Simulation summary

rev-vdW-DF2 gives the NiI(a) → Ni(a) + I(a) dissociation step on the Al-terminated Ni2Al3(10-11) facet a Ni-I distance in the transition state (breaking bond) of 4.10 Å, a magnitude of the transition state's imaginary frequency (rigid slab) of 15 cm-1, a net Bader charge on the adsorbate in the transition state of -2.49 e and a zero-point correction to the forward barrier of -0.01 eV.